Computed values

crystal; symmetry; case; functional; remark; result
Mg2HgZnSe4; I-42m; -; r2SCAN+rVV10; -; "largest principal value of the r2SCAN BTE lattice thermal conductivity tensor at 300 K 2.50 W/m-K; κL/κL,bulk for 50 nm grains at 300 K (r2SCAN+vdW) 54.4 %"
CdGaSbS; R3m, rhombohedral; -; DFT (r2SCAN); -; largest principal value of the r2SCAN BTE lattice thermal conductivity tensor at 300 K 12.05 W/m-K
ordered Mg0.8Cd0.2Se; P3m1, trigonal; -; DFT (r2SCAN); -; "largest principal value of the r2SCAN BTE lattice thermal conductivity tensor at 300 K 10.94 W/m-K; κL(isotopically pure)/κL(natural) − 1 (r2SCAN, 300 K) 6.74 %"
Sr2Sn; Pnma, orthorhombic; -; DFT (r2SCAN); -; largest principal value of the r2SCAN BTE lattice thermal conductivity tensor at 300 K 1.08 W/m-K
Al2Si4O10(O2); P-1, triclinic; -; r2SCAN+rVV10; -; largest principal value of the r2SCAN BTE lattice thermal conductivity tensor at 300 K 30.89 W/m-K
Ba3W2O9; R-3c, rhombohedral; -; DFT (r2SCAN); -; largest principal value of the r2SCAN BTE lattice thermal conductivity tensor at 300 K 1.64 W/m-K
AgMg2GaTe4; I-42m, tetragonal; temperature: 300, grain: 2; r2SCAN+rVV10; -; "largest principal value of the r2SCAN BTE lattice thermal conductivity tensor at 300 K 2.60 W/m-K; κL (avg., isotopically pure, 300 K, r2SCAN-BTE) 2.59 W/m-K; four-phonon contribution to the total scattering rate of heat-carrying phonons at 300 K (BTE, r2SCAN) 23.6 %; r2SCAN BTE mean free path Λ50 at 50% thermal conductivity accumulation at 300 K 82.8 nm; lattice contribution to the thermal conductivity along a at 300 K (Boltzmann transport, r2SCAN functional) 2.60 W/m-K; κL along b at 300 K (r2SCAN, phonon BTE) 2.60 W/m-K"
ordered MgSnAs1.5P0.5; C2, monoclinic; -; DFT (r2SCAN); -; largest principal value of the r2SCAN BTE lattice thermal conductivity tensor at 300 K 14.13 W/m-K
CuCd2BSe4; I-4, tetragonal; temperature: 300; DFT (r2SCAN); -; "largest principal value of the r2SCAN BTE lattice thermal conductivity tensor at 300 K 3.15 W/m-K; κL (avg., isotopically pure, 300 K, r2SCAN-BTE) 2.98 W/m-K; four-phonon contribution to the total scattering rate of heat-carrying phonons at 300 K (BTE, r2SCAN) 13.4 %; r2SCAN BTE mean free path Λ50 at 50% thermal conductivity accumulation at 300 K 113.4 nm; lattice contribution to the thermal conductivity along a at 300 K (Boltzmann transport, r2SCAN functional) 3.15 W/m-K; κL along b at 300 K (r2SCAN, phonon BTE) 3.15 W/m-K"
HgP; Pa-3; temperature: 300; DFT (r2SCAN); -; "largest principal value of the r2SCAN BTE lattice thermal conductivity tensor at 300 K 1.48 W/m-K; κL (avg., isotopically pure, 300 K, r2SCAN-BTE) 1.48 W/m-K; four-phonon contribution to the total scattering rate of heat-carrying phonons at 300 K (BTE, r2SCAN) 12.3 %; r2SCAN BTE mean free path Λ50 at 50% thermal conductivity accumulation at 300 K 45.8 nm; lattice contribution to the thermal conductivity along a at 300 K (Boltzmann transport, r2SCAN functional) 1.48 W/m-K; κL along b at 300 K (r2SCAN, phonon BTE) 1.48 W/m-K"
wurtz-stannite AgCd2GaS4; -; -; DFT (r2SCAN); -; largest principal value of the r2SCAN BTE lattice thermal conductivity tensor at 300 K 2.03 W/m-K
Sr2P2Se6; P21/c, monoclinic; -; r2SCAN+rVV10; -; largest principal value of the r2SCAN BTE lattice thermal conductivity tensor at 300 K 1.58 W/m-K
MgZrN2; I41/amd, tetragonal; -; r2SCAN+rVV10; -; largest principal value of the r2SCAN BTE lattice thermal conductivity tensor at 300 K 14.50 W/m-K
YCuTe2; P2/m, monoclinic; -; r2SCAN+rVV10; -; largest principal value of the r2SCAN BTE lattice thermal conductivity tensor at 300 K 2.86 W/m-K
ZnSnAsP; I212121, orthorhombic; -; DFT (r2SCAN); -; largest principal value of the r2SCAN BTE lattice thermal conductivity tensor at 300 K 25.03 W/m-K
Cu2MgSnTe4; I-42m; -; r2SCAN+rVV10; -; largest principal value of the r2SCAN BTE lattice thermal conductivity tensor at 300 K 6.43 W/m-K
HgGaSbTe; Pmn21, orthorhombic; temperature: 300, grain: 20; r2SCAN+rVV10; without scattering by electrons; "largest principal value of the r2SCAN BTE lattice thermal conductivity tensor at 300 K 1.66 W/m-K; κL (avg., isotopically pure, 300 K, r2SCAN-BTE) 1.09 W/m-K; lattice contribution to the thermal conductivity along a at 300 K (Boltzmann transport, r2SCAN functional) 1.66 W/m-K; κL along b at 300 K (r2SCAN, phonon BTE) 0.62 W/m-K; lattice thermal conductivity along the c axis at 300 K (BTE, r2SCAN) 0.94 W/m-K"
Sr5CaO6; C2/m; -; DFT (r2SCAN); -; largest principal value of the r2SCAN BTE lattice thermal conductivity tensor at 300 K 7.05 W/m-K
corundum-type Mg4Nb2O9; -; -; DFT (r2SCAN); -; largest principal value of the r2SCAN BTE lattice thermal conductivity tensor at 300 K 7.77 W/m-K
Cd4Te3S; R3m; -; DFT (r2SCAN); -; largest principal value of the r2SCAN BTE lattice thermal conductivity tensor at 300 K 3.40 W/m-K
zinc-blende MgTe; -; -; r2SCAN+rVV10; -; largest principal value of the r2SCAN BTE lattice thermal conductivity tensor at 300 K 15.29 W/m-K
Al4SiC4; Pnma, orthorhombic; temperature: 300; r2SCAN+rVV10; -; "largest principal value of the r2SCAN BTE lattice thermal conductivity tensor at 300 K 20.19 W/m-K; κL (avg., isotopically pure, 300 K, r2SCAN-BTE) 19.38 W/m-K; four-phonon contribution to the total scattering rate of heat-carrying phonons at 300 K (BTE, r2SCAN) 4.9 %; r2SCAN BTE mean free path Λ50 at 50% thermal conductivity accumulation at 300 K 66.5 nm; lattice contribution to the thermal conductivity along a at 300 K (Boltzmann transport, r2SCAN functional) 18.96 W/m-K; κL along b at 300 K (r2SCAN, phonon BTE) 20.19 W/m-K"
AgCuZnSiTe4; I-4, tetragonal; temperature: 300; r2SCAN+rVV10; -; "largest principal value of the r2SCAN BTE lattice thermal conductivity tensor at 300 K 3.53 W/m-K; κL (avg., isotopically pure, 300 K, r2SCAN-BTE) 3.40 W/m-K; four-phonon contribution to the total scattering rate of heat-carrying phonons at 300 K (BTE, r2SCAN) 18.3 %; r2SCAN BTE mean free path Λ50 at 50% thermal conductivity accumulation at 300 K 99.8 nm; lattice contribution to the thermal conductivity along a at 300 K (Boltzmann transport, r2SCAN functional) 3.53 W/m-K; κL along b at 300 K (r2SCAN, phonon BTE) 3.53 W/m-K"
monoclinic Ga2Se3; -; -; r2SCAN+rVV10; -; largest principal value of the r2SCAN BTE lattice thermal conductivity tensor at 300 K 6.36 W/m-K
Ca4GeN4; P21/c; -; DFT (r2SCAN); -; largest principal value of the r2SCAN BTE lattice thermal conductivity tensor at 300 K 4.38 W/m-K
Cu2ZnGeSeS3; Cm, monoclinic; -; DFT (r2SCAN); -; largest principal value of the r2SCAN BTE lattice thermal conductivity tensor at 300 K 7.85 W/m-K
Li2CuSb; F-43m, cubic; -; r2SCAN+rVV10; -; largest principal value of the r2SCAN BTE lattice thermal conductivity tensor at 300 K 4.44 W/m-K
ordered AlSb0.5P0.5; I-42d, tetragonal; -; r2SCAN+rVV10; -; largest principal value of the r2SCAN BTE lattice thermal conductivity tensor at 300 K 32.77 W/m-K
KY2CuS4; Cmcm, orthorhombic; -; DFT (r2SCAN); -; largest principal value of the r2SCAN BTE lattice thermal conductivity tensor at 300 K 4.43 W/m-K
GaP; -; -; DFT (r2SCAN); -; largest principal value of the r2SCAN BTE lattice thermal conductivity tensor at 300 K 102.06 W/m-K
Cu2HgGeTe4; I-4, tetragonal; temperature: 300; r2SCAN+rVV10; without scattering by electrons; "largest principal value of the r2SCAN BTE lattice thermal conductivity tensor at 300 K 2.35 W/m-K; κL (avg., isotopically pure, 300 K, r2SCAN-BTE) 2.26 W/m-K; lattice contribution to the thermal conductivity along a at 300 K (Boltzmann transport, r2SCAN functional) 2.35 W/m-K; κL along b at 300 K (r2SCAN, phonon BTE) 2.35 W/m-K; lattice thermal conductivity along the c axis at 300 K (BTE, r2SCAN) 2.01 W/m-K"
Na3B7O12; P-1, triclinic; -; DFT (r2SCAN); -; largest principal value of the r2SCAN BTE lattice thermal conductivity tensor at 300 K 2.26 W/m-K